Calculated properties

crystal & space group & system & observed & functional & remark & result \\
\hline
monoclinic PdNi7 & P2/m, no. 10 & +3% biaxial strain parallel to (001) & - & DFT (PBEsol) & - & longest center-to-vertex distance in the Pd coordination polyhedron 2.592 Å; out-of-plane strain normal to (001) -1.939 % \\
24R-SiC & - & under uniaxial strain of -0.75% in the [11-20] direction & unstrained SiC (α, hexagonal, P63mc): hole mass = 1 m_e & DFT (PBE) & - & hole conductivity effective mass (directional harmonic mean) 0.676 m_0; energy difference ΔE with respect to the unstrained lattice 0.904 meV/atom; applied uniaxial stress (σ > 0 for tension) -3.504 GPa \\
cubic Mn & Fm-3m, no. 225 & - & Mn (I-43m): Debye temperature = 420 K (calorimetric, Debye fit near T = 0.3 theta); Mn (complex cubic, I-43m): transverse speed of sound = 3332 m/s (polycrystal) & DFT (PBEsol) & - & C44 196.2 GPa; transverse sound velocity vt of the polycrystalline aggregate 4.031 km/s; θD^el 615.0 K \\
rock salt ScN & - & - & band gap = 0.9 eV & hybrid DFT (HSE06) & - & calculated E_gap 0.92 eV \\
tetragonal ordered In0.5Al0.5Sb & P-4m2, no. 115 & - & - & DFT (PBEsol) & - & volume 31.5 Å3/atom \\
trigonal Ir3Co7 & P3m1, no. 156 & under 5 GPa pressure & - & DFT (PBEsol) & doubtful: the cell isn't fully relaxed & magnetization M 0.81 μB per atom \\
tetragonal GdFe4C4 & P42/n, no. 86 & - & - & PBE+U & - & max. atomic spin moment ms 6.900 μB \\
cubic CsAlO2 & Fd-3m, no. 227 & - & - & TPSS & doubtful & hole conductivity effective mass (directional harmonic mean) 1.683 m_0 \\
Sb2Te3 & - & two-dimensional crystal, -3% equibiaxial in-plane strain & - & PBE+D3(BJ) & - & calculated Eg^dir 0.901 eV \\
cubic Si7C & P-43m, no. 215 & - & - & GFN1-xTB (tight binding) & - & volume 18.9 Å3/atom \\
monoclinic ordered Pb3Hg0.5Zn0.5Se4 & P2/m, no. 10 & -2.4% biaxial strain parallel to (001) & - & DFT (PBE) & - & CBM effective mass 0.19 m_0 \\
hexagonal LiB & P63/mmc, no. 194 & - & - & r²SCAN+rVV10 & - & volume 10.8 Å3/atom \\